DFT results

Compound	Space group	Functional	⟨d$_{NN}$⟩ (As site, 4-fold coordination) [angstrom]
InAlGaAs3	Cm	GGA-PBE	2.552
AlGa$_4$In$_3$As$_8$	#6	GGA-PBE	2.561